Simulation summary

With r²SCAN, we obtain for a neutral In-site vacancy in tantalum indium boride Ta3InB2 [P6_3/mmc] (36-atom cell, from the pure elements) a defect formation energy of 3.29 eV.

With r²SCAN, we obtain for Ca substituting for Sr in SrMg2Pd intermetallic [Cmcm] (1 in 8) (remark: doubtful: the k-mesh, or the interpolation on it, may be too coarse) an a of 4.353 Å, a b-axis lattice constant of 11.26 Å and a c lattice constant of 8.186 Å.

With PET-OMat-S (machine-learned potential), we obtain for a (1 0 0)-oriented surface of vanadium carbide V3C [Pmmn] (6.2 Å film) a surface formation energy of 2.44 J/m^2.

With PBEsol, we obtain for Re substituting for Ge in thortveitite-type Sc2Ge2O7 [C2/m] (1 in 6) a total magnetic moment per cell of 1 Bohr magnetons.

With HSE06, we obtain for a neutral Si-site vacancy in Ge5Si [C2] (48-atom cell, Si-rich) (remark: doubtful: it includes the strain energy of another functional's geometry) a defect formation energy of 2.21 eV.

With HSE06, we obtain for rhombohedral LaGaO3 [R-3c] a calculated width of the largest electronic gap close to EF of 5.500 eV and a calculated energy gap between occupied and unoccupied states of 5.500 eV. Measurements on LaGaO3 (orthorhombic perovskite, Pnma) find a band gap of 4.4 eV.

With r²SCAN, we obtain for a (10-10)-oriented surface of La6InSn2 intermetallic [P-62m] (22.6 Å film) a surface formation energy of 0.85 J/m^2.

Calculations on the (100) surface of HgZnTe2 [Pna21] (11.5 Å film) with r²SCAN yield a surface formation energy of 0.19 J/m^2.

Calculations on a (0 0 1)-oriented surface of Tl2HgSiTe4 [I-42m] (7.0 Å film) with LDA yield a work function φ of 5.10 eV.

Calculations on neutral antisite Si on the Co sublattice in hafnium cobalt nickel silicide Hf3Co2Ni4Si6 [C2/m] (45-atom cell) with PBEsol yield a density of states N(E) averaged over approximately EF ± 0.4 eV of 0.563 states/eV per atom, a spin polarization P close to the Fermi level of -3.38 %, a total magnetic moment per cell of 1.935 Bohr magnetons and a maximum local spin moment of 0.280 Bohr magnetons.

With PET-OMAD-S (machine-learned potential), we obtain for Hf substituting for Ca in triclinic CaGe2O5 (1 in 4) a substitution energy E_sub of 1.29 eV.

Calculations on a (11-20)-oriented surface of Ca3SeC3 [P-6m2] (10.1 Å film) with PBEsol yield a calculated electronic band gap of 0.63 eV.

Calculations on Sc2Co3Al [P63/mmc] with MACE-MPA-0 (machine-learned potential) yield a bulk modulus K of 119 GPa.

With HSE06, we obtain for neutral antisite Mg on the Cd sublattice in magnesium cadmium zinc selenide MgCdZn2Se4 [P3m1] (32-atom cell) a calculated width of the largest electronic gap close to EF of 2.273 eV and a calculated energy gap between occupied and unoccupied states of 2.273 eV.

Calculations on Y substituting for Ba in barium magnesium silicide BaMg2Si2 [I4/mmm] (1 in 5) with r²SCAN yield a substitution energy E_sub of 0.65 eV.

Calculations on neutral antisite S on the W sublattice in niobium tungsten molybdenum sulfide NbWMoS6 [P3m1] (36-atom cell, from the pure elements) with HSE06+D3(BJ) (remark: doubtful: it includes the strain energy of another functional's geometry) yield a defect formation energy of 6.65 eV.

With MACE-MPA-0 (machine-learned potential), we obtain for the samarium platinum silicide SmPtSi [I4_1md] a formation energy of -1.15 eV atom⁻¹.

With LDA, we obtain for As substituting for Sn in Y5Sn3 intermetallic [P6_3/mcm] (1 in 12) a density of states N(E) averaged over approximately EF ± 0.4 eV of 0.725 states/eV per atom.

Calculations on a (1 0 0)-oriented surface of BaNiGa3 intermetallic [I4mm] (8.8 Å film) with GAM yield a work function φ of 3.25 eV.

With r²SCAN+D3(BJ), we obtain for a 2D form of Bi2Sb2S3Se3 [Pmc2_1] (1 layer) (remark: doubtful) an ionization energy of 5.72 eV.

Calculations on a (0 0 1)-oriented surface of titanium tin sulfide TiSnS4 [P2_1/c] (12.2 Å film) with PBEsol (remark: doubtful: the gap is so narrow that the bands may be crossed or inverted) yield a calculated electronic band gap of 0.07 eV.

With r²SCAN, we obtain for neutral antisite Ge on the W sublattice (next to 3 Ge and 7 Si) in W3Mo2GeSi9 [Fmm2] (45-atom cell) a density of states N(E) averaged over approximately EF ± 0.4 eV of 0.186 states/eV per atom.

Calculations on Ni6AuAg3Sn2 intermetallic [P3m1] with N12 yield a volume of 15.7 Å^3/atom.

Calculations on Ag substituting for Cu (site 2 of 5) in SrZrCu10 [Pmmm] (1 in 20) with r²SCAN+SOC yield a density of states N(E) averaged over approximately EF ± 0.4 eV of 0.517 states/eV per atom.

With HSEsol, we obtain for a (1 0 0)-oriented surface of titanium niobium germanide Ti2NbGe2 [P4/mbm] (10.2 Å film) (remark: doubtful: it includes the strain energy of another functional's geometry) a surface formation energy of 2.75 J/m^2.

With r²SCAN, we obtain for a neutral Cr-site vacancy in manganese chromium iron oxide Mn2Cr3FeO8 [R-3m] (28-atom cell) an average displacement of first-nearest-neighbor atoms away from the defect site of 0.192 Å and a largest host-atom relaxation distance of 0.303 Å.

Calculations on Rb2TeAt6 [I4/m] with HSE06 yield an a of 8.309 Å, a c lattice constant of 12.66 Å, a mass density of 5.923 g/cm^3, a mean nearest-neighbour (NN) spacing of 3.245 Å and a closest atom–atom distance of 3.045 Å.

Calculations on Bi substituting for In in chalcopyrite CuInSe2 [I-42d] (1 in 8) with r²SCAN yield an a of 5.838 Å, a c lattice constant of 11.72 Å, a doped-site bond distance d_avg, averaged over the 4 nearest neighbours of 2.819 Å and an atomic volume change ΔΩ/Ω0 of 1.643 %.

Calculations on MnRhPtAl intermetallic [F-43m] with r²SCAN yield a lowest zone-center optical phonon frequency (negative if imaginary) of 161.1 cm⁻¹.

With r²SCAN, we obtain for a (10-10)-oriented surface of Ru3PtGa4 intermetallic [R-3m] (3.7 Å film) a surface formation energy of 1.95 J/m^2.

Calculations on a neutral In interstitial in In3Al5N6P2 [P3m1] (64-atom cell, from the pure elements) with optB88-vdW (remark: doubtful: it includes the strain energy of another functional's geometry) yield a defect formation energy of 5.44 eV.

Calculations on a neutral Gd vacancy in CsGdTe4 [P4/nbm] (24-atom cell) with HSE06 (remark: doubtful: the k-mesh, or the interpolation on it, may be too coarse) yield a total magnetic moment per cell of 19 Bohr magnetons.